Computed values

crystal	space group	case	theory	remark	result
TiN	Fm-3m, #225	isolated [100] nanowire with a diameter of 0.96 nm, made, 32 atoms per repeat, as Ti16N16, 300 K, current along the wire	RPBE on rescaled r2SCAN geometries	not checked against measurements; its moments gain little, and may vanish with more k-points	ballistic conductance 9.66 G₀; Sharvin conductance per unit cross section GSh/A 1.02 ×10¹⁵ S/m²; ballistic conductance per area normalized to the bulk value 0.932; σ/σ_bulk in the constant relaxation time approximation with τ = τ_bulk 0.702; G↑/(G↑ + G↓) in the ballistic limit (↑ = majority spin) 49 %
Al	Fm-3m, #225	isolated [110] nanowire with a diameter of 1.28 nm, made, 23 atoms per repeat, 300 K, current along the wire	PBEsol on rescaled r2SCAN geometries	not checked against measurements	ballistic conductance 23.9 G₀; Sharvin conductance per unit cross section GSh/A 1.41 ×10¹⁵ S/m²; ballistic conductance per area normalized to the bulk value 0.969; σ/σ_bulk in the constant relaxation time approximation with τ = τ_bulk 0.805